Computed values

1. transition state of the gas-phase oxidative addition Mo(EtCp)2 + CH3CH2I → Mo(C2H5)(EtCp)2I, singlet path: ωB97X-D3(BJ) bond-breaking C···I distance 2.44 Å, breaking-bond C-I MBO 0.75, r(Mo–C) for the bond being formed 2.29 Å, Mo–C Mayer bond order (forming bond) 0.64, r(Mo–I) for the bond being formed 4.16 Å, Mo–I Mayer bond order (forming bond) 0.16